{"compound": "ordered Zn0.5Cd0.5At2", "space_group": "P2221", "system": "strained +1.8% in shear between [010] and [001]", "method": "LDA", "remark": "doubtful: it relaxed to a cell whose proportions differ from the given one's by over 8%", "energy relative to the unstrained cell [meV/atom]": 0.431, "shear stress [GPa]": 0.194}
{"compound": "LuAgO", "space_group": "P4/nmm", "method": "r²SCAN", "highest zone-centre vibration of the computed cell [cm⁻¹]": 636.0}
{"compound": "CaAg2S2", "space_group": "I41/amd", "method": "MS-PBEl", "remark": "doubtful", "hole mass (harmonic mean over directions) [m_e]": 0.421}
{"compound": "BaAuIn3", "space_group": "I4mm", "system": "-1% biaxial strain in the (110) plane", "method": "r²SCAN", "density of states within about 0.2 eV of the Fermi level [states/eV per atom]": 0.378, "energy relative to the unstrained cell [meV/atom]": 1.453, "mean in-plane stress, positive in tension [GPa]": -0.890}